RbBa3Hf3O8ClF2 in P4/nmm by r2SCAN -> volume 16 Å³ per atom